| Compound | Space group | Theory | Average volume per atom [Å^3/atom] |
|---|---|---|---|
| orthorhombic Tl$_{2}$LiAgIBrCl$_{2}$ | Pmm2, #25 | PBEsol | 28.5 |